First-principles data

We ran r2SCAN+D3(BJ) on substitutional Ge on the Sb site (site 2 of 2) in In3 P1 Sb2 (P3m1) (with 25% germanium) and found that its electronic DOS in a window of about ±0.4 eV centered on the Fermi energy is 0.205 states/eV per atom. When a neutral La-site vacancy in La1 O8 Si2 Ta1 (I4̄m2) (48-atom supercell) is calculated with PBEsol, the computed largest energy gap near the Fermi level is 3.318 eV and the computed HOMO-LUMO gap is 0.000 eV. We ran LDA on a (010)-oriented surface of orthorhombic platinum monogermanide (5.5 Å thick) and found that its electronic DOS in a window of about ±0.2 eV centered on the Fermi energy is 0.462 states/eV per atom. We ran PBEsol on a neutral Ni-on-Fe antisite (next to 4 Co and 8 Ni) in Fe2Co3Ni3 (P4mm) (32-atom cell) and found that its electronic DOS in a window of about ±0.4 eV centered on the Fermi energy is 1.010 states/eV per atom, its spin polarization ratio near the Fermi energy is -48.26 %, its net spin magnetization integrated over the cell is 45.16 Bohr magnetons and its highest spin moment of any atom is 2.657 Bohr magnetons. When a (112̄0)-oriented surface of As1 Ga1 P1 Tl1 (P3m1) (10.2 Å thick) is calculated with PBEsol, the electron affinity is 4.28 eV. When HfTiS4 (Pc) is calculated with MACE-MPA-0 (machine-learned potential), the lowest ω_opt(Γ) (< 0 if imaginary) is 67.63 cm^-1. When the (110) surface of thortveitite-type In2Ge2O7 (C2/m) (10.5 Å film) is calculated with PBEsol, the electron affinity is 5.81 eV. When the (100) surface of MnFeGaBi (Pmn21) (8.2 Å film) is calculated with MACE-MPA-0 (machine-learned potential), the specific surface energy is 0.83 J/m^2.